the 2D heterostructure WTeS/HfSe$_{2}$ was studied in r2SCAN+rVV10, where its binding energy per unit area equals 15.6 meV/Å^2, its interlayer distance equals 3.40 Å and its interfacial dipole step ΔV equals 0.000666 eV.
Within r2SCAN+rVV10 with HSE06 band edges, NaHoS$_{2}$ (10$\bar{1}$4) with a SrTiO$_{3}$ (100) overlayer (remark: 4f levels left out) is found to have an E$_{v}$(film) - E$_{v}$(substrate) of -1.81 eV and an E$_{c}$(film) - E$_{c}$(substrate) of -1.59 eV.
Ni$_{3}$Sn$_{4}$ (100) on top of AlInN$_{2}$ (010) [wurtzite (10-10)], lattice match 2 was studied in r2SCAN+rVV10, where its shortest film–substrate distance equals 1.86 Å and its interface dipole barrier equals -0.249 eV.
Within DFT-HSE06, Ca4As2S (space group I-42d) is found to have a valence-band N$_{v}$*K* at the HSE06 level of 0.8, a minimum effective mass of holes over all directions at the HSE06 level of 0.48 mₑ, a HSE06 hole effective mass along the heaviest direction of 0.83 mₑ, a minimum vertical separation between the two highest valence bands near the VBM (HSE06) of 0.10 eV, an assured p-type complexity factor at the HSE06 level of 0.8 and an assured valence-band density of states effective mass at the HSE06 level of 0.48 mₑ.